First-principles data

Within PW91, the (11-20) surface of WC-type niobium(III) nitride (4.4-Å-thick slab) is found to have an electron work function of 3.9 eV. Experiment gives NbN (phase not stated) a work function of 3.92 eV. Within HSE06, the (11-20) surface of rhombohedral lithium metaniobate (#161) (5.1-Å-thick slab) is found to have a valence band maximum below the vacuum level of 7.4 eV. Within PBEsol, substitutional Ge on the Sb site in Zn2SrSb2 (#164) (1 out of 12) (remark: doubtful) is found to have a density of states N(E) averaged over approximately EF ± 0.4 eV of 0.125 states/eV per atom. Bi2S2ICl (#31) was studied in r2SCAN+D3(BJ), where its formation enthalpy equals -0.7 eV per atom.